Calculated properties

Pd on Hf's site in monoclinic HfO2 (P21/c) (net spin 1 μB at charge -1 and 0 μB at charge -2, in a metastable form at charge -1) was studied in DFT-HSE06 (remark: the host also self-traps holes; such energies were too low in their lab check), where its vertical emission energy if radiative (hole capture at charge -2) equals 0.98 eV and its vertical photoionization energy (hole release from charge -1) equals 3.67 eV.